compound; space group; theory; remark; result
Cs2SiCl6; Fm-3m; DFT-r2SCAN; doubtful; harmonic mean of the directional hole effective masses 2.276 m_0
ordered AlP0.25As0.5Sb0.25; I-4; DFT-r2SCAN; -; harmonic mean of the directional hole effective masses 0.283 m_0
SrSiAs2; I-42d; DFT-PBEsol; -; "harmonic mean of the directional hole effective masses 0.230 m_0; isotropic shear modulus μ (Hill approximation) 19.99 GPa; E_Hill 52.81 GPa; elastic constant C11 114.8 GPa; elastic constant C12 48.27 GPa"
In2AsPSe8; P1; MVS; -; harmonic mean of the directional hole effective masses 0.658 m_0
Rb3Cl2Br; P-3m1; WC; doubtful; harmonic mean of the directional hole effective masses 2.598 m_0
ErLuV2O8; I-4; DFT-r2SCAN; doubtful; harmonic mean of the directional hole effective masses 3.895 m_0
ordered Al0.25In0.25Ga0.5OF; Amm2; DFT-PBEsol; doubtful; harmonic mean of the directional hole effective masses 2.993 m_0
K2NbBiO6; Fm-3m; DFT-PBEsol; doubtful; harmonic mean of the directional hole effective masses 1.408 m_0
CaInAlS4; Cmcm; DFT-r2SCAN; doubtful; harmonic mean of the directional hole effective masses 1.407 m_0
ordered Cs0.5K0.25Rb0.25CaSb; I4mm; DFT-PBEsol; doubtful; harmonic mean of the directional hole effective masses 0.898 m_0
BeZn5Se6; P3m1; DFT (LDA); -; harmonic mean of the directional hole effective masses 0.281 m_0
Mo3Se3S2Te; P1; DFT-r2SCAN; -; harmonic mean of the directional hole effective masses 0.518 m_0
Au2CaSiTe4; I-42m; DFT-PBEsol; doubtful: the gap is so narrow that the bands may be inverted; harmonic mean of the directional hole effective masses 0.287 m_0
Lu2Sc2InN5; R3m; DFT-PBEsol; -; "harmonic mean of the directional hole effective masses 0.404 m_0; isotropic shear modulus μ (Hill approximation) 130.2 GPa; E_Hill 319.3 GPa; elastic constant C11 388.8 GPa; elastic constant C12 104.2 GPa"
Rb2CuAuC4; Pmmm; WC; -; "harmonic mean of the directional hole effective masses 0.950 m_0; highest Gamma-point phonon wavenumber of the calculated cell 2006 cm-1; formation energy referenced to the P42/mmc phases of RbCuC2 and RbAuC2 -0.213 meV atom⁻¹"
RbLi2InCl6; R-3; DFT-r2SCAN; doubtful; harmonic mean of the directional hole effective masses 1.711 m_0
SrCa2Cd3Se6; C2; MS-B86bl; -; harmonic mean of the directional hole effective masses 0.570 m_0
Y6Al5InO18; Cm; DFT-PBEsol; doubtful; harmonic mean of the directional hole effective masses 1.758 m_0
SrZnSi2N4; I-4; MS1; -; harmonic mean of the directional hole effective masses 1.875 m_0
In2SeS; Pmn21; r2SCAN+D3(BJ); -; harmonic mean of the directional hole effective masses 0.409 m_0
Na2CdGeSe4; I-42m; DFT-r2SCAN; -; harmonic mean of the directional hole effective masses 0.938 m_0
InHfF5; Imm2; DFT-PBEsol; -; harmonic mean of the directional hole effective masses 1.117 m_0
KRhTe2; P-3m1; rev-vdW-DF2; -; "harmonic mean of the directional hole effective masses 0.634 m_0; isotropic shear modulus μ (Hill approximation) 24.70 GPa; E_Hill 62.12 GPa; elastic constant C11 88.84 GPa; elastic constant C12 30.01 GPa"
In3Al4P4As3; R3m; DFT-r2SCAN; -; harmonic mean of the directional hole effective masses 0.294 m_0